TiVSi (P4/nmm), on the lattice of HfVSi by r²SCAN → mean NN distance 2.617 Å, mean Ti-site bond distance (CN = 5) 2.687 Å
R-Nb2O5 (C2/m), -1.2% uniaxial strain along [001] by vdW-DF3-opt1 → theoretical band gap 2.03 eV; vs experiment: unstrained Nb2O5 (U3O8 type): band gap = 3.3 eV